Calculated properties

- BaSe3Ta (No. 194), potassium substitutional on barium (KBa), substituted fraction x = 1/6: BEEF-vdW electronic density of states near the Fermi level (within about 0.4 eV) 0.294 states/eV per atom
- Al12GeP7As2Sb2 (P1), close pair: r²SCAN (remark: doubtful: the reference from which the result counts may be unsound) pair interaction energy E_int (negative values indicate attraction) -0.249 eV
- CrB-type scandium monosilicide, (1 0 0) facet, 5.9 Å thin film: HSE electronic density of states near the Fermi level (within about 0.2 eV) 0.831 states/eV per atom
- Pt4W (No. 87), (1 1 0) facet, 8.8 Å thin film: MGGAC electronic density of states near the Fermi level (within about 0.2 eV) 0.784 states/eV per atom